First-principles data

TiRu3Al2 (P-3m1) by PBE+SOC => mean density of states in a window of roughly ±0.2 eV centred on E_F 0.622 states/eV per atom
NbCrCN (P3m1) by DFT (r2SCAN) => mean density of states in a window of roughly ±0.2 eV centred on E_F 0.190 states/eV per atom, Fermi-surface average of v_F 2.691 10⁵ m/s
AgAu2Sn (F-43m) by DFT-PBE => mean density of states in a window of roughly ±0.2 eV centred on E_F 0.274 states/eV per atom, Fermi-surface average of v_F 9.425 10⁵ m/s
Hf2P (P-62m) by DFT-PBEsol => mean density of states in a window of roughly ±0.2 eV centred on E_F 0.654 states/eV per atom
TaSiC2 (P3m1), -3.6% uniaxial deformation along [0001], cell otherwise fixed by DFT-PBEsol => mean density of states in a window of roughly ±0.2 eV centred on E_F 0.236 states/eV per atom, strain energy 20.96 meV/atom, uniaxial stress (tension positive) -15.51 GPa
Ag (R-3m), 4 GPa by optB88-vdW => mean density of states in a window of roughly ±0.2 eV centred on E_F 0.278 states/eV per atom, Fermi-surface average of v_F 13.29 10⁵ m/s
VMoN2 (P-6m2) by PBE+D2 => mean density of states in a window of roughly ±0.2 eV centred on E_F 0.489 states/eV per atom, Fermi-surface average of v_F 4.120 10⁵ m/s
ordered Sn0.5Ge0.5 (R-3m), +3% biaxial strain parallel to (0001), zero out-of-plane strain by DFT-PBE => mean density of states in a window of roughly ±0.2 eV centred on E_F 0.191 states/eV per atom, Fermi-surface average of v_F 4.894 10⁵ m/s
NaS (Fm-3m), 6 GPa by DFT-PBE => mean density of states in a window of roughly ±0.2 eV centred on E_F 1.607 states/eV per atom, Fermi-surface average of v_F 2.313 10⁵ m/s, enthalpy difference with respect to the P63/mmc structure 563.2 meV/atom
PbSnAs2 (R3m), using the PbSnP2 cell parameters by PBE+D3(BJ) => mean density of states in a window of roughly ±0.2 eV centred on E_F 0.183 states/eV per atom, Fermi-surface average of v_F 3.473 10⁵ m/s
Si3CSn2 (P3m1), +1.5% isotropic strain within the (0001) plane by SCAN (remark: doubtful: the average over energy may be far from the value at the Fermi level itself, and can even change the other way) => mean density of states in a window of roughly ±0.2 eV centred on E_F 0.081 states/eV per atom
Ir3Pt (Pm-3m), using the Ni3Pt cell parameters by DFT-PBEsol => mean density of states in a window of roughly ±0.2 eV centred on E_F 0.812 states/eV per atom, Fermi-surface average of v_F 6.431 10⁵ m/s, shear modulus (VRH average) 390.5 GPa, Hill-averaged Young's modulus 1023 GPa, C11 1260 GPa, C12 713.5 GPa
ordered W0.5Mo0.5Si2 (Cmmm), -3% isotropic strain within the (100) plane by DFT (LDA) => mean density of states in a window of roughly ±0.2 eV centred on E_F 0.074 states/eV per atom, strain energy 48.87 meV/atom, half-trace of the in-plane stress tensor (compression negative) -21.32 GPa
Co2PdSi6 (P-3m1), using the Co2NiSi6 cell parameters by DFT-PBE => mean density of states in a window of roughly ±0.2 eV centred on E_F 0.221 states/eV per atom
Bi2AlN3 (P-3m1), 3 GPa by DFT-PBEsol => mean density of states in a window of roughly ±0.2 eV centred on E_F 0.155 states/eV per atom
HfTi3Si4 (Pm), +2% biaxial strain in the (001) plane by optB86b-vdW => mean density of states in a window of roughly ±0.2 eV centred on E_F 0.312 states/eV per atom